Calculated properties

Compound & Symmetry & Case & Theory & Remark & Result \\
\hline
Sr$_{3}$TiRuO$_{7}$ & I4mm, #107 & neutral missing oxygen atom (next to 2 Ru), 48-atom cell & r2SCAN & - & mean outward shift of the defect site's first shell of neighbours -0.192 Å \\
ScInAlN3 & C2/c & - & TM & doubtful: it includes the strain energy of another functional's geometry & formation energy -0.95 eV per atom \\
HfCoSi & Pnma & - & vdW-DF-C09 & - & density of states within about 0.4 eV of the Fermi level 0.683 states/eV per atom \\
Ru$_{3}$Rh & P6$_{3}$/mmc, #194 & platinum on the ruthenium site, 1 in 18 & HSE06 & - & density of states within about 0.4 eV of the Fermi level 0.716 states/eV per atom \\